Formula & Space group & Case & Method & Remark & Quadrupole coupling eQVzz/h of ¹⁷O [MHz] & Net spin on the atom (in its Voronoi cell) [electrons] \\
\hline
monoclinic zirconia & - & Co_Zr center, charge -1, spin 2, about C1 symmetry, nucleus: O with 1 Co at 1.95 Å and 2 Zr at 2.08 to 2.14 Å, 1.95 Å from the atom with the most spin & r2SCAN on HSE06 geometries & - & -2.50 & 0.186 \\
monoclinic hafnium oxide & P2_1/c & (N_O + Y_Hf) complex, charge -1, spin 1/2, on the O site with 4 Hf at a mean 2.20 Å, about C1 symmetry, nucleus: O with 3 Hf at 2.04 to 2.15 Å, 2.79 Å from the atom with the most spin & r2SCAN on HSE06 geometries & this charge is never the stable one & -0.54 & 0.038 \\